{"compound": "intermetallic LuCo4Sn2", "space_group": "P42/mnm, #136", "method": "GGA-PBE", "cell parameter a [Å]": 7.342, "c [Å]": 4.222}